First-principles data

| Formula | System | Functional | Remark | Initial-state O 1s core-level shift (CLS) from the mean O binding energy in the defect-free film [eV] | Initial-state ΔBE(O 1s) vs. the same atom without the defect [eV] |
|---|---|---|---|---|---|
| low-density non-crystalline InGaZnO4 (mass density 4.75 g/cm³) | O atom (bonded to 2 Ga and 1 Zn; 2.78 Å from the defect) at interstitial H (charge +1; as a hydroxyl; nearest metals Zn at 2.4 Å, Ga at 2.5 Å, Ga at 2.6 Å, In at 2.8 Å and In at 3.0 Å) | r2SCAN | not checked against measurements; a learned potential made the glass; includes a lasting rearrangement of the glass; without the cell's charged background, about 0.2 eV higher per unit of positive charge; with the core hole its sign may differ | 0.75 | 0.19 |
| amorphous indium gallium zinc oxide with an atomic ratio of In:Ga:Zn = 5:1:6 | O atom (bonded to 3 In; 3.41 Å from the defect) at interstitial H (charge -1; as H on metal; nearest metals In at 2.1 Å, In at 2.2 Å, In at 2.2 Å, In at 2.9 Å and Zn at 2.9 Å) | r2SCAN | not checked against measurements; a learned potential made the glass; usually not the lowest form at this charge; without the cell's charged background, about 0.2 eV higher per unit of positive charge; with the core hole its sign may differ | 0.00 | 0.01 |
| a-In-Ga-O (cation ratio In:Ga = 3:1) | O atom (bonded to 2 In and 1 Ga; 3.48 Å from the defect) at an O vacancy (charge +2; the missing O was bonded to 2 In and 1 Ga; nearest metals In at 2.4 Å, In at 2.5 Å, Ga at 3.0 Å, In at 3.2 Å and Ga at 3.4 Å) | r2SCAN | not checked against measurements; a learned potential made the glass; without the cell's charged background, about 0.2 eV higher per unit of positive charge; with the core hole its sign may differ | 0.32 | 0.03 |
| amorphous indium gallium zinc oxide with an atomic ratio of In:Ga:Zn = 4:1:1 | O atom (bonded to 1 In and 3 Zn; 2.83 Å from the defect) at interstitial H (charge -1; as H on metal; nearest metals In at 1.8 Å, Zn at 2.1 Å, In at 2.6 Å, Zn at 2.8 Å and In at 3.0 Å) | r2SCAN | not checked against measurements; a learned potential made the glass; usually not the lowest form at this charge; without the cell's charged background, about 0.2 eV higher per unit of positive charge; with the core hole its sign may differ | 0.19 | -0.25 |
| amorphous indium gallium zinc oxide with an atomic ratio of In:Ga:Zn = 1:2:1 | O atom (bonded to 2 In and 1 Ga; 2.77 Å from the defect) at an O vacancy holding one H (charge +1; as H on metal; the missing O was bonded to 1 In and 2 Ga; nearest metals Ga at 1.8 Å, In at 1.9 Å, Ga at 2.2 Å, Ga at 3.6 Å and Ga at 3.7 Å) | r2SCAN | not checked against measurements; a learned potential made the glass; includes a lasting rearrangement of the glass; without the cell's charged background, about 0.2 eV higher per unit of positive charge; with the core hole its sign may differ | -0.47 | -0.14 |
| amorphous In-Ga-Zn oxide (In:Ga:Zn = 3:2:1) | O atom (of a hydroxyl; neighbours Zn at 2.10 Å (which has 5 O), In at 2.30 Å (5 O), In at 2.47 Å (6 O), In at 2.58 Å (6 O); H at 0.975 Å; 0.97 Å from the defect) at interstitial H (charge -1; as a hydroxyl; nearest metals Zn at 2.3 Å, Ga at 2.5 Å, In at 2.7 Å, In at 2.7 Å and In at 2.7 Å) | r2SCAN | not checked against measurements; a learned potential made the glass; it may ionize in a larger cell; metals trap two of the electrons, and in HSE06 such forms are almost never as stable as charge +1; includes a lasting rearrangement of the glass; without the cell's charged background, about 0.2 eV higher per unit of positive charge; with the core hole its sign may differ | -0.13 | 0.19 |
| amorphous In-Ga-Zn oxide (In:Ga:Zn = 2:1:2) | O atom (bonded to 2 In and 2 Zn; 3.79 Å from the defect) at interstitial H (charge +1; as a hydroxyl; nearest metals Ga at 2.3 Å, Zn at 2.4 Å, Ga at 2.5 Å, Ga at 2.9 Å and In at 3.3 Å) | r2SCAN | not checked against measurements; a learned potential made the glass; includes a lasting rearrangement of the glass; without the cell's charged background, about 0.2 eV higher per unit of positive charge; with the core hole its sign may differ | 0.40 | 0.05 |
| amorphous indium gallium zinc oxide with an atomic ratio of In:Ga:Zn = 5:1:3 | O atom (bonded to 3 In and 1 Zn; 3.23 Å from the defect) at an O vacancy (charge +2; the missing O was bonded to 3 In and 1 Zn; nearest metals Zn at 2.1 Å, In at 2.5 Å, In at 2.8 Å, In at 2.9 Å and Zn at 3.2 Å) | r2SCAN | not checked against measurements; a learned potential made the glass; includes a lasting rearrangement of the glass; without the cell's charged background, about 0.2 eV higher per unit of positive charge; with the core hole its sign may differ | 0.15 | -0.07 |
| amorphous indium gallium zinc oxide with an atomic ratio of In:Ga:Zn = 1:3:6 | O atom (bonded to 1 In, 1 Ga and 1 Zn; 2.86 Å from the defect) at an O vacancy holding one H (charge -1; as H on metal; the missing O was bonded to 1 Ga and 3 Zn; nearest metals Ga at 1.7 Å, Zn at 2.0 Å, Zn at 2.7 Å, Zn at 3.1 Å and Zn at 3.2 Å) | r2SCAN | not checked against measurements; a learned potential made the glass; it may ionize in a larger cell; metals trap two of the electrons, and in HSE06 such forms are almost never as stable as charge +1; without the cell's charged background, about 0.2 eV higher per unit of positive charge; with the core hole its sign may differ | 0.15 | -0.07 |
| amorphous indium gallium zinc oxide with an atomic ratio of In:Ga:Zn = 3:1:2 | O atom (bonded to 2 Ga and 1 Zn; 3.19 Å from the defect) at an O vacancy (charge 0; the missing O was bonded to 2 In and 2 Zn; nearest metals Zn at 1.7 Å, In at 2.0 Å, Zn at 2.3 Å, In at 2.5 Å and In at 3.2 Å) | r2SCAN | not checked against measurements; a learned potential made the glass; it may ionize in a larger cell; with the core hole its sign may differ | 0.08 | -0.04 |
| amorphous In-Zn oxide (In:Zn = 1:3) | O atom (bonded to 2 In and 2 Zn; 2.63 Å from the defect) at an O vacancy holding one H (charge +1; as H on metal; the missing O was bonded to 1 In and 3 Zn; nearest metals Zn at 1.9 Å, In at 2.1 Å, Zn at 2.3 Å, Zn at 2.8 Å and Zn at 3.2 Å) | r2SCAN | not checked against measurements; a learned potential made the glass; without the cell's charged background, about 0.2 eV higher per unit of positive charge; with the core hole its sign may differ | -0.01 | -0.07 |
| amorphous indium gallium zinc oxide with an atomic ratio of In:Ga:Zn = 2:1:1 | O atom (of a hydroxyl; neighbours Ga at 1.89 Å (which has 4 O), In at 2.22 Å (6 O); H at 0.966 Å; 0.97 Å from the defect) at interstitial H (charge +1; as a hydroxyl; nearest metals Ga at 2.5 Å, In at 2.7 Å, In at 3.0 Å, In at 3.3 Å and Zn at 3.5 Å) | r2SCAN | not checked against measurements; a learned potential made the glass; without the cell's charged background, about 0.2 eV higher per unit of positive charge; with the core hole its sign may differ | 1.44 | 1.67 |